Formula & Symmetry & System & Method & Remark & Result \\
\hline
Ga$_7$AlAs$_8$ & F$\bar{4}$3m, #216 & substitutional rhodium on the aluminum site (RhAl), alloy with ordered site occupancies & DD-RSH-CAM & a lower state may be missing & q$_{max}$ (stable charge states) 1 e \\
the reaction cyclo[C(CH3)(NCH3)N(CH3)SiH2]* → SiH2C(CH3)(NCH3)2* on Ni/Si-terminated NiSi(010) (axes b < a < c) & - & - & harmonic transition-state theory on RPBE//rev-vdW-DF2 & the barrier may be far too high, as the path may not begin at the reactant's lowest pose; only an estimate, as no saddle converged & log10 k$_b$(300 °C) in s⁻¹, backward reaction 6.2 \\
the reaction Rh(hfac)(CO)2* → Rh(hfac)(CO)* + CO* on Rh(111) precovered with 10.2 Si per nm² & - & 1.57 nm² cell, hfac: hexafluoroacetylacetonate & harmonic transition-state theory on r2SCAN+rVV10//rev-vdW-DF2 & the same calculation in rev-vdW-DF2 missed its lab check on clean surfaces' barriers; the surface itself rearranges; the barrier may be too high, as the path starts above the reactants' lowest state; the slab's lower magnetic state isn't used; may be too fast, as any rise to the separated fragments isn't counted & decadic logarithm of the forward rate coefficient in s⁻¹ at 200 °C -0.5; decadic logarithm of the forward rate coefficient in s⁻¹ at 300 °C 2.1; decadic logarithm of the forward rate coefficient in s⁻¹ at 400 °C 4.0 \\
Ga$_2$O$_3$ with an amorphous structure & - & one Kr atom & r2SCAN+rVV10 & not checked against measurements; a learned potential made the glass; in some cells a lower path may be missing, or the barrier is only a lower bound for its path & permeation energy barrier ΔE$_{perm}$ (top of the easiest pathway through the glass, with the free gas as zero), median value for 5 cells 4.70 eV; gas permeation activation barrier with zero-point vibrational energy (free gas to the highest point on the easiest path through the amorphous matrix, median for 5 cells) 4.72 eV; median percolation barrier for diffusion through 5 glass cells, each measured from its deepest site 3.50 eV; E$_{diff}$ incl. ZPE (top of easiest path through the glass vs. lowest site, median of 5 cells) 3.50 eV \\
Cu & Fm$\bar{3}$m, #225 & random distribution of Nb on the Cu sublattice, N$_{defects}$/N$_{sites}$ = 12.0/100 & DFT-PBEsol & - & d$_{min}$(Nb–Nb) 2.52 Å; smallest separation between any niobium atom and its nearest copper neighbour 2.54 Å; d$_{min}$(Cu–Cu) 2.40 Å \\
a free-standing (111) film of 5 cation layers cut from polar orthorhombic (Pca21) HfO2 & - & polar axis c, with 4 × (O replaced by 2 F) on each face per 45 Å² cell & r2SCAN+rVV10 & not checked against measurements & expansion (+) or contraction (−) of the 3–4 cation layer spacing relative to bulk (numbering starts at the face the polarization points toward) 0.8 %; expansion (+) or contraction (−) of the 4–5 cation layer spacing relative to bulk (numbering starts at the face the polarization points toward) 15.8 % \\
Si(100)-(2×1), with one NH2 and one H on each dimer, and every NH2 on the same side of the row & - & In atom (in C2H6In; bonded to 2 C, and to 2 N of the surface) of the adsorbed product of the step N-H* + InMe3 → N-InMe2* + CH4, coverage 0.85 per nm² & PBEsol ΔSCF on r2SCAN+rVV10 geometries & not checked against measurements; the product may have lower forms & XPS chemical shift of In 3d5/2 referenced to In bound to 3 C in gaseous In(CH3)3 -2.12 eV \\
AlH(dmap) adsorbed on Al-terminated Ni2Al3(10-11) & - & dmap: 1-dimethylamino-2-propoxide & rev-vdW-DF2 & this method missed its lab check & formation energy referenced to solid Al and gas-phase CH$_4$, H$_2$O, NH$_3$ and H$_2$ 1.74 eV \\